First-principles data

## non-crystalline Ga-Zn oxide of metal composition Ga:Zn = 1:1, O atom (bonded to 1 Ga and 2 Zn; 2.70 Å from the defect) at an O vacancy (charge 0; the missing O was bonded to 1 Ga and 2 Zn; nearest metals Ga at 1.4 Å, Zn at 1.6 Å, Zn at 2.2 Å, Ga at 3.1 Å and Ga at 3.5 Å)
r²SCAN results
remark: not checked against measurements; a learned potential made the glass; with the core hole its sign may differ
initial-state O 1s binding-energy shift (relative to its element's mean in the defect-free film): 0.23 eV
initial-state O 1s binding-energy shift (relative to the same atom without the defect): 0.30 eV

## a free-standing (111) film of 3 cation layers cut from monoclinic (P21/c) HfO2, in-plane lattice relaxed, with areas as cut, bare
one-shot HSE06 on r²SCAN+rVV10 orbitals and geometries results
remark: not checked against measurements; the k-mesh can miss a band edge
electron affinity (from the bulk band edge, mean of both faces): 2.35 eV